Within Boltzmann equation in r2SCAN+rVV10, SrCs₃Br₅ [C2/c, monoclinic] (temperature: 200) is found to have a mean relative phonon linewidth at 200 K (BTE, r2SCAN) of 5.2 % and a coherence fraction κ_C/(κ_P + κ_C) at 200 K from r2SCAN BTE calculations of 57 %.